[HSE06+D3(BJ)] In8Te2Se3S3 (space group Cm) (remark: doubtful: it includes the strain energy of another functional's geometry): formation energy = -0.55 eV/atom
[r2SCAN] tetragonal In2AlAs2Sb (space group I-4m2): formation energy = -0.37 eV/atom
[MACE-MPA-0 (machine-learned potential)] anti-K2NiF4-type K4OBr2: formation energy = -1.58 eV/atom
[PBEsol] Ga3B5In4P8As4 (space group C2): formation energy = -0.05 eV/atom
[r2SCAN] rhombohedral SnGe3Se3Te (space group R3m): formation energy = -0.18 eV/atom
[PBEsol] NbPt3 (space group I4/mmm): formation energy = -0.68 eV/atom
[HSE06] trigonal Cs2Br2ClF3 (space group P3m1): formation energy = -1.66 eV/atom
[HSE06] Ca3Ga2Ge4 (space group C2/m) (remark: doubtful: it includes the strain energy of another functional's geometry): formation energy = -0.49 eV/atom